Calculated properties

Formula  Symmetry  System  Method  Computed minimum direct energy gap [eV]  observed
defect chalcopyrite ZnGa2Se4  I-4  -  HSE06@PBE  2.419  band gap 2.2 eV (defect chalcopyrite, 298 K, approximate)
cuprite (red copper oxide)  -  P = 4 GPa  hybrid DFT (HSE06)  2.144  Cu2O (Pn-3m) at ambient pressure: band gap 2.17 eV (0 K)